Simulation summary

According to a mean-field microkinetic model on rev-vdW-DF2 (worse than guessing on published processes), thermal ALD of TiSi2 on Si-terminated C49-TiSi2(021) (axes a < c < b) from Ti(N(CH3)2)4, then Si2H6 (doses: 10 Pa for 2 s then 100 Pa for 10 s, with 5 s purges) (remark: this model missed its lab check; the model has no sink for the precursor's carbon, so any that stays limits growth; no growth of TiSi2, with solid Si3N4 favoured; that may be false, as this functional puts deposition too far uphill; not yet steady) has a net Si growth per cycle (100 °C) of 0.0068 atoms/nm² and a net Ti growth per cycle (100 °C) of 0.00 atoms/nm².

According to a mean-field microkinetic model on r2SCAN+rVV10//rev-vdW-DF2 (worse than guessing on published processes), the thermal ALD cycle Ta(CH3O)5 → purge → SiHCl3 → purge → H2 → purge for TaSi2 on the Si-terminated (10-12) surface of TaSi2 (doses: 10 Pa for 2 s then 100 Pa for 10 s then 100 Pa for 10 s, with 5 s purges) (remark: this model missed its lab check; growth from the precursor alone may be false; the model has no sink for the precursor's carbon, so any that stays limits growth; saturation is unsure, as dense layers rebuild the surface; no growth of TaSi2, with solid SiO2 favoured; that may be false, as this functional puts deposition too far uphill) has a net Si growth per cycle (300 °C) of 0.00 atoms/nm² and a net Ta growth per cycle (300 °C) of 0.00 atoms/nm².

According to a mean-field microkinetic model on rev-vdW-DF2 (worse than guessing on published processes), thermal ALD of WSi2 on Si-terminated tetragonal WSi2(112) using WOF4 and then SiH3Cl (doses: 10 Pa for 2 s then 100 Pa for 10 s, with 5 s purges) (remark: this model missed its lab check; some by-products' volatility is assumed; saturation is unsure, as dense layers rebuild the surface; no growth of WSi2, with solid SiO2 favoured; that may be false, as this functional puts deposition too far uphill; not yet steady) has a net Si growth per cycle (200 °C) of 0.063 atoms/nm² and a net W growth per cycle (200 °C) of 0.0060 atoms/nm².